Simulation summary

## surface reaction NH3(ads) + Cl(ads) → NH2(ads) + HCl(ads) on Ir(111) bearing 7.8 preadsorbed Cl per nm², surface cell area 1.03 nm²
r²SCAN+rVV10//rev-vdW-DF2 results
remark: the same calculation in rev-vdW-DF2 missed its lab check on clean surfaces' barriers; the barrier may be too high, as the path starts above the reactants' lowest state; the layer rearranges into a higher form than its reference, and a lower one may exist; the search may have missed a lower arrangement of the layer; it binds differently on the clean surface
transition-state destabilisation relative to the clean surface, both energies referenced to the gas (positive = less stable): 0.69 eV

## reaction Rh(CH2CHCHCH2)(Cp)* → Rh(CH2CHCHCH)(Cp)* + H* on Rh(111) precovered with 1.9 (Cp) per nm², surface cell area 1.57 nm²
r²SCAN+rVV10//rev-vdW-DF2 results
remark: the same calculation in rev-vdW-DF2 missed its lab check on clean surfaces' barriers; the slab's lower magnetic state isn't used; it binds differently on the clean surface
transition-state destabilisation relative to the clean surface, both energies referenced to the gas (positive = less stable): 1.20 eV

## the reaction Cu(hfac)(cod)* → Cu(cyclo[CH2CH2CHCHCH2CHCHCH])(hfac)* + H* on Al-terminated θ-CuAl2(001) precovered with 1.6 hfac per nm², 1.83 nm² cell, cod: 1,5-cyclooctadiene, hfac: hexafluoroacetylacetonate
rev-vdW-DF2 results
remark: this method missed its lab check on clean surfaces' barriers; the barrier may be far too high, as the path may not begin at the reactant's lowest pose; the surface itself rearranges; the layer rearranges into a higher form than its reference, and a lower one may exist; the barrier may be too low, as DFT didn't follow the whole path; it binds differently on the clean surface
transition-state destabilisation relative to the clean surface, both energies referenced to the gas (positive = less stable): 1.28 eV

## reaction Al(C2H5)3* → Al(C2H5)2* + C2H5* on Al-terminated γ-TiAl(110) precovered with 8.8 Cl per nm², surface cell area 1.37 nm²
RPBE//rev-vdW-DF2 results
remark: the surface itself rearranges; counts from the reactant's rearranged layer; the top may be too high, as its layer is in a higher form than the reactant's; the search may have missed a lower arrangement of the layer; may include a further rebuilding of the surface; the layer is metastable; it binds differently on the clean surface
transition-state destabilisation relative to the clean surface, both energies referenced to the gas (positive = less stable): 0.87 eV

## reaction MoO2(acac)2* → MoO2(CH3C(O)CC(CH3)O)(acac)* + H* on Mo(110) precovered with 24.0 B per nm², 1.75 nm² cell, acac: acetylacetonate
optB88-vdW//rev-vdW-DF2 results
remark: the same calculation in rev-vdW-DF2 missed its lab check on clean surfaces' barriers; the barrier may be too high, as the path starts above the reactants' lowest state; the search may have missed a lower arrangement of the layer; it binds differently on the clean surface
transition-state destabilisation relative to the clean surface, both energies referenced to the gas (positive = less stable): 4.02 eV

## the reaction Si2Cl6* → 2 SiCl3* on Si-terminated CoSi2(111) precovered with 1.8 PF3 per nm², 1.12 nm² cell
r²SCAN+rVV10//rev-vdW-DF2 results
remark: the same calculation in rev-vdW-DF2 missed its lab check on clean surfaces' barriers; a lower path, on which other bonds change too, may exist; only an estimate, as no saddle converged; the clean surface's value is doubtful
transition-state destabilisation relative to the clean surface, both energies referenced to the gas (positive = less stable): 0.41 eV

## reaction (CH3)2NNH2* → CH3N(CH2)NH2* + H* on Ru(0001) precovered with 1.3 DMBD per nm², 1.59 nm² cell, dmbd: 2,3-dimethylbutadiene
RPBE//rev-vdW-DF2 results
remark: the clean surface's cell may differ in width
transition-state destabilisation relative to the clean surface, both energies referenced to the gas (positive = less stable): 0.45 eV

## the reaction Al(CH3)2Cl* → Al(CH3)2* + Cl* on Al/Ni-terminated NiAl(110) precovered with 3.7 (Cp) per nm², 1.64 nm² cell
RPBE//rev-vdW-DF2 results
remark: only an estimate, as no saddle converged; it binds differently on the clean surface; the clean surface's cell may differ in width
transition-state destabilisation relative to the clean surface, both energies referenced to the gas (positive = less stable): 0.72 eV

## the reaction WOCl4* + Si* → WOCl3* + SiCl* on Si-terminated tetragonal WSi2(112) precovered with 14.5 Si per nm², 1.24 nm² cell
r²SCAN+rVV10//rev-vdW-DF2 results
remark: the same calculation in rev-vdW-DF2 missed its lab check on clean surfaces' barriers; the surface itself rearranges; the search may have missed a lower arrangement of the layer; the clean surface was searched harder than the layer; only an estimate, as no saddle converged
transition-state destabilisation relative to the clean surface, both energies referenced to the gas (positive = less stable): 0.92 eV

## surface step SiH4* + Cl* → SiH3* + HCl* on the Si-terminated NbSi2(10-12) surface carrying 9.1 preadsorbed Cl per nm², surface cell area 1.53 nm²
rev-vdW-DF2 results
remark: this method missed its lab check on clean surfaces' barriers; the layer has a lower arrangement that the search missed; the barrier may be too high, as the path starts above the reactants' lowest state; the surface itself rearranges; the layer rearranges into a higher form than its reference, and a lower one may exist; the search may have missed a lower arrangement of the layer; may include a further rebuilding of the surface; it binds differently on the clean surface; the clean surface's value is doubtful
transition-state destabilisation relative to the clean surface, both energies referenced to the gas (positive = less stable): 2.34 eV

## reaction Ti(N(CH3)2)3(Cp)* → Ti(cyclo[CCHCHCHCH])(N(CH3)2)3* + H* on Si-terminated C54-TiSi2(111) precovered with 4.4 I per nm², surface cell area 1.82 nm²
rev-vdW-DF2 results
remark: this method missed its lab check on clean surfaces' barriers; the layer rearranges into a higher form than its reference, and a lower one may exist; the clean surface was searched harder than the layer; it binds differently on the clean surface
transition-state destabilisation relative to the clean surface, both energies referenced to the gas (positive = less stable): 0.67 eV

## the reaction Mo((CH3)3CN)2(N(CH3)2)2* → Mo((CH3)3CN)2(CH3NCH2)(N(CH3)2)* + H* on Si-terminated tetragonal MoSi2(112) precovered with 19.4 Mo per nm², 1.65 nm² cell
rev-vdW-DF2 results
remark: this method missed its lab check on clean surfaces' barriers; the clean surface was searched harder than the layer; only an estimate, as no saddle converged
transition-state destabilisation relative to the clean surface, both energies referenced to the gas (positive = less stable): -4.07 eV

## the reaction Si3H8* → SiH3SiH2* + SiH3* on Si-terminated IrSi(011) (axes b < a < c) precovered with 4.4 PF3 per nm², 1.57 nm² cell
optB88-vdW//rev-vdW-DF2 results
remark: the same calculation in rev-vdW-DF2 missed its lab check on clean surfaces' barriers; it binds differently on the clean surface; the clean surface's value is doubtful; further bonds break past the saddle
transition-state destabilisation relative to the clean surface, both energies referenced to the gas (positive = less stable): 1.70 eV

## the reaction Sc(Me-amd)3* → Sc(Me-amd)2* + Me-amd* on Al/Sc-terminated Al3Sc(111) precovered with 6.9 H per nm², 2.03 nm² cell, Me-amd: N,N'-dimethylacetamidinate
r²SCAN+rVV10//rev-vdW-DF2 results
remark: the same calculation in rev-vdW-DF2 missed its lab check on clean surfaces' barriers; the layer rearranges into a higher form than its reference, and a lower one may exist; the search may have missed a lower arrangement of the layer; it binds differently on the clean surface
transition-state destabilisation relative to the clean surface, both energies referenced to the gas (positive = less stable): 0.85 eV

## reaction Ni(CH2CHCH2)(Cp)* → Ni(CH2CHCH)(Cp)* + H* on Ni/Si-terminated NiSi(111) precovered with 1.7 CH2CHCH2 per nm², surface cell area 1.16 nm²
rev-vdW-DF2 results
remark: this method missed its lab check on clean surfaces' barriers; the clean surface was searched harder than the layer; it binds differently on the clean surface
transition-state destabilisation relative to the clean surface, both energies referenced to the gas (positive = less stable): -0.05 eV

## reaction CoH(PF3)4* → CoH(PF3)3* + PF3* on the Co/Si termination of CoSi(100) precovered by Cl at 6.4 per nm², surface cell area 1.56 nm²
RPBE//rev-vdW-DF2 results
remark: the clean surface's value is doubtful
transition-state destabilisation relative to the clean surface, both energies referenced to the gas (positive = less stable): 0.58 eV